According to r2SCAN+rVV10 with HSE06 band edges, Pm-3m TbMg(110) on Pnma GeSe(001) (remark: this method failed a lab check: a barrier's change between two metals on one substrate; 4f levels left out) has an electron barrier of 1.32 eV and a hole barrier of 0.01 eV.
According to r2SCAN with HSE06 band edges, PdAs2 on ZnO(10-10) (remark: this method failed its lab check) has an electron barrier of -0.04 eV and a hole barrier of 2.54 eV.
According to r2SCAN+rVV10 with HSE06 band edges, ZrPtGe(100) on top of SrWO₄(001) (remark: this method failed a lab check: a barrier's change between two metals on one substrate) has an electron barrier of 0.77 eV and a hole barrier of 5.18 eV.
At the r2SCAN with HSE06 band edges level, Au₅Sn in contact with AlGaAs₂(110) (remark: this method failed its lab check) shows an electron barrier of 1.13 eV and a hole barrier of 0.61 eV.
According to r2SCAN with HSE06 band edges, Ti in contact with ZnS(110) (remark: this method failed a lab check: a barrier's change between two contacts on one III–V crystal; this method failed a lab check: a barrier's change between two nitrides or other such compounds on Si or Ge) has an electron barrier of 0.61 eV and a hole barrier of 2.75 eV. Experimentally, Ti on ZnS has a Schottky barrier for electrons of 1.1 eV (298 K, vacuum-cleaved surface, photoresponse).
According to r2SCAN with HSE06 band edges, YZn in contact with 4H-SiC(0001) (remark: this method failed its lab check) has an electron barrier of 1.24 eV and a hole barrier of 1.89 eV.
According to r2SCAN with HSE06 band edges, TiSi in contact with diamond(100) (remark: this method failed its lab check) has an electron barrier of 3.90 eV and a hole barrier of 1.40 eV.
At the r2SCAN with HSE06 band edges level, TaSi₂ in contact with Si(110), with Be segregation (remark: this method failed its lab check) shows an electron barrier of 0.47 eV and a hole barrier of 0.65 eV.